* La3Mg2In (P4/mmm): r2SCAN electron occupation of the 5d subshell per lanthanum atom 2.5, centre of gravity of the occupied La 5d states with respect to the Fermi energy -1.20 eV, electron occupation of the 4f subshell per lanthanum atom 0.1, centre of gravity of the occupied La 4f states with respect to the Fermi energy -0.70 eV, electron occupation of the 5s subshell per indium atom 1.2, centre of gravity of the occupied In 5s states with respect to the Fermi energy -5.36 eV
* PdZnIn (I4/mmm): r2SCAN minimum Pd–Zn interatomic distance 2.64 Å, minimum Pd–In interatomic distance 2.82 Å
* Co7Pd (P-6m2): r2SCAN imaginary dielectric function ε_2 (interband only) at 0.5 eV 55, imaginary dielectric function ε_2 (interband only) at 0.75 eV 35, imaginary dielectric function ε_2 (interband only) at 1 eV 29, imaginary dielectric function ε_2 (interband only) at 1.25 eV 36, imaginary dielectric function ε_2 (interband only) at 1.5 eV 39, imaginary dielectric function ε_2 (interband only) at 2 eV 35
* MnGa5 (I4/mcm): r2SCAN minimum Mn–Ga interatomic distance 2.44 Å
* Ni6GaSn (P4/mmm): r2SCAN net spin moment 0.00 μB per atom
* V4Cr3Ga (P4/mmm): r2SCAN local magnetic moment on V -0.91 μB
* BiCuMg30O32 (P4/mmm): r2SCAN heat of formation -2.78 eV/atom
* SrMnNb2N4 (Cmcm): HSE06 calculated bandgap 0.00 eV